| compound | symmetry | case | theory | remark | result |
|---|---|---|---|---|---|
| ZrB2 | P6/mmm, no. 191 | Rh hopping between interstitial positions | DFT-r2SCAN | not checked against measurements; may not be converged with the cell's size | solution energy at the highest saddle point, relative to bulk Rh 10.30 eV |
| CH3OH* → CH3O* + H* on EtCp-precovered Ir(111) (1.9 EtCp/nm²) | - | supercell area of 1.61 nm² | r²SCAN+rVV10//rev-vdW-DF2 | the same calculation in rev-vdW-DF2 missed its lab check on clean surfaces' barriers; it binds differently on the clean surface; the clean surface's cell may differ in width | ΔEa,app (covered − clean), with gas-phase reference states 0.05 eV |
| CH3CH2I* → CH3CHI* + H* on Mo(110) already carrying 1.8 × 10¹⁴ CH2CHCHCH2/cm² | - | supercell area of 1.12 nm² | harmonic transition-state theory on r²SCAN+rVV10//rev-vdW-DF2 | the same calculation in rev-vdW-DF2 missed its lab check on clean surfaces' barriers; the layer has a lower arrangement that the search missed; any barrier to entering the layer is left out; only an estimate, as no saddle converged; may be too fast, as any rise to the separated fragments isn't counted; a reactant or product has no intact minimum; further bonds break past the saddle | log10 γ (reaction probability per gas-phase collision with the surface, no blocking by the layer, 300 °C) 0.0 |
| monoclinic ZrO2 | - | N dopant on an O site paired with a N dopant on an O site, most stable configuration of each charge state | DFT-r2SCAN | the spin is unsure; its two charges lie on unlike sites or axes; not checked against measurements | E(2+/3+) - E_VBM 1.58 eV; dε(+3/+2)/dP, referenced to the VBM 5 meV/GPa; pressure coefficient of the (+3/+2) transition level relative to the conduction band, as depth below the CBM -5 meV/GPa |
| sapphire (Al2O3) | - | La dopant on an Al site paired with a H interstitial defect, charge 0, spin 1/2, about C1 symmetry, nucleus: O with 3 Al at 1.86 to 1.92 Å, 1 H at 2.01 Å and 1 La at 2.49 Å, 2.01 Å from the atom with the most spin | r²SCAN on HSE06 geometries | this charge is never the stable one; in a test radical the isotropic part was over 25% off the all-electron value | isotropic hyperfine parameter a for ¹⁷O -54.9 MHz; electron–nuclear dipolar coupling constant T for ¹⁷O (A∥ = A_iso + 2T) -14.0 MHz |
| free-standing (0001) film of 4 cation layers cut from hexagonal (P-3m1) La2O3 | - | indices based on a 3.9 × 3.9 × 6.1 Å unit cell, -2% in-plane biaxial strain, no adsorbates | r²SCAN+rVV10 | the same calculation in HSE06 missed its lab check; the k-mesh can miss a band edge | IE from the bulk valence band edge (two-face mean) 5.96 eV |
| H/Ru(0001) (1 ML, fcc hollow) | - | Hf atom (in a molecule with no bond to the surface; bonded to 4 O) of intact adsorbed Hf(OMe)4, at a coverage of 0.99/nm² | r²SCAN+rVV10 | - | d_min(Hf–O) 1.90 angstrom; maximum bond distance r_max(Hf–O) 1.93 angstrom; height above the topmost non-hydrogen atom of the adsorbate-free surface 4.0 angstrom |
| B1 MgO | - | Ag dopant on a Mg site, charge +1, spin 1, about Oh symmetry, nucleus: Mg with 6 O at 2.06 to 2.11 Å, 4.25 Å from the atom with the most spin, mean of 6 alike | DFT-HSE06 | the isotropic part lacks core polarization | ²⁵Mg isotropic hyperfine coupling constant -0.84 MHz; ²⁵Mg axial hyperfine parameter b (A∥ = a + 2b) -0.28 MHz |
| (001)-oriented polar orthorhombic Hf0.5Zr0.5O2 (space group Pca2_1) between short-circuited (110)-oriented molybdenum electrodes | - | film 8 cation planes thick, ordered alloying, bcc Mo at the film's in-plane lattice constant, sharp monodomain, cubic fluorite reference for P, W monolayer substituting the top electrode's film-side first plane, polarization pointing from the bottom interface toward the top | HSE06 band edges on the r²SCAN+rVV10 line-up | this method missed its lab check | electron Schottky barrier height with polarization pointing away from the interface 2.00 eV; electron Schottky barrier height with polarization pointing toward the interface 2.43 eV; p-type SBH (polarization away from the interface) 3.78 eV; hole injection barrier at the electrode to which the polarization points 3.35 eV |
| SeH(NiPr2) → SeH + NiPr2 (gas phase) | - | - | r²SCAN-D4//ωB97X-D3(BJ) | not checked against measurements | bond dissociation energy (BDE) at 0 K 1.71 eV |
| I/Rh(100) with 13.9 I atoms nm⁻² adsorbed on the originally clean surface | - | reaction I(g) → I(surface), 1.15 nm² supercell | rev-vdW-DF2//r²SCAN+rVV10 | r2SCAN+rVV10 missed its lab check; a rebuilt layer, which a real surface needn't reach; r2SCAN+rVV10's magnetism here may be an artefact | coverage-averaged reaction energy, 0 → this coverage -2.38 eV |
| theta-TaN(0001) terminated by Ta | - | ordered monolayer of the phosphonic acid C18H39O3P (R-PO(OH)2 → RPO3H* + ½ H2, R = octadecyl), packing density 4.48 molecules/nm², 1 per supercell | rev-vdW-DF2 | this kind of calculation missed its lab check; such tilts were far too large | inclination of the molecular tails to the surface normal 40 deg |